- ordered In0.75Al0.25As in Amm2, #38: r2SCAN lattice constant a 4.241 Å, b 8.484 Å, c 11.99 Å
- FeAsO4 (iron(III) arsenate) in Pmn21, #31, (100) facet, film thickness 11.6 Å: PBEsol+U (remark: not the ground state; doubtful: it includes the strain energy of another functional's geometry) surface energy 0.75 J m⁻²